{"compound": "MgZrRh", "space_group": "P4/nmm", "method": "r2SCAN", "E_form [eV/atom]": -0.56}